Computed values

| formula | symmetry | measured | method | result |
|---|---|---|---|---|
| Cu3O4 | I41/a | - | DFT-r2SCAN | largest site-resolved magnetic moment 0.45 μB; saturation magnetization 0.00 T; energy change from FM to the most stable non-FM ordering -18 meV per magnetic atom |
| NiAs-type MnO | - | MnO (phase not stated): ordered moment 4.58 μB (for Mn, type-II antiferromagnetic phase) | r²SCAN+U | largest site-resolved magnetic moment 4.20 μB; saturation magnetization 0.00 T; energy change from FM to the most stable non-FM ordering -134.6 meV per magnetic atom |
| TiW2O6 | P21 | - | r²SCAN+U | largest site-resolved magnetic moment 1.00 μB; saturation magnetization 0.23 T |
| tetragonal Mn₂Pd₂ZnAl | P4/mmm, #123 | - | DFT-r2SCAN | largest site-resolved magnetic moment 4.02 μB; saturation magnetization 1.13 T; magnitude of the spin polarization at the Fermi level 11 %; energy change from FM to the most stable non-FM ordering 9 meV per magnetic atom |